First-principles data

crystal & system & functional & reverse activation energy relative to the separately adsorbed products [eV] & change in transition-state energy from the clean surface, with both energies relative to the gas [eV] \\
\hline
BH3* → BH2* + H* on Mo(110) already carrying 8.0 × 10¹⁴ O adatoms/cm² & in-plane cell area 1.12 nm² & RPBE//rev-vdW-DF2 & 0.34 & 0.88 \\